Computed values

Crystal, Symmetry, System, Method, Result
AgPS, "Pnma, orthorhombic", external pressure of 4.5 GPa, DFT (r2SCAN), computed E_g^dir 0.527 eV
D03 Fe3Ga, "Fm-3m, cubic", -, TM, net magnetic moment μ 1.68 μB per atom
LuSb2O4Cl, "P4/mmm, tetragonal", -, DFT (PBEsol), bulk elastic modulus 88 GPa
4H-ZnS, "P6_3mc, hexagonal", under +4.5% shear between [1-100] and [11-20], optB88-vdW, E_strain 3.997 meV per atom; tangential stress 1.406 GPa
Ag2TeI6, "R-3, rhombohedral", -, optB88-vdW, computed E_g^dir 1.067 eV
InGa3Sb4, Pmm2, -, DFT (PBEsol), "arithmetic mean of the Voigt and Reuss shear moduli 27.57 GPa; isotropic Young's modulus in the Voigt–Reuss–Hill (VRH) scheme 69.63 GPa; maximum zone-centre vibrational frequency of the computational cell 216.2 cm^-1; Hill-averaged Poisson ratio 0.263; theoretical Vickers hardness (H_v, empirical model) 4.163 GPa; longitudinal sound speed in the polycrystalline material 3.906 km s⁻¹"
ordered CaHf0.5Zr0.5Sb0.5P1.5, "Pm, monoclinic", external pressure of 2 GPa, DFT (r2SCAN), electronic density of states near the Fermi level (within about 0.2 eV) 0.143 states/eV per atom
Mg2Cd2HgSeTe4, Cm, -, hybrid DFT (HSE06), average volume per atom 33.3 Å3/atom